DFT results

At the PBEsol level, InB₃P₂As₂ (space group No. 38) shows a formation enthalpy of 0.18 eV atom⁻¹.
At the r2SCAN+rVV10 level, MgCuP (space group No. 189) shows a N(E) within ~0.2 eV of EF of 0.013 states/eV per atom.
At the r2SCAN level, Ni₂AuZn (space group No. 119) shows a N(E) within ~0.2 eV of EF of 1.040 states/eV per atom and a mean Fermi speed of 2.436 10⁵ m/s.
At the r2SCAN level, CdHgZn2Te4 (space group Amm2) shows a unit cell dimension a of 4.466 angstrom, a lattice parameter b of 8.930 angstrom and a c-axis length of 12.76 angstrom.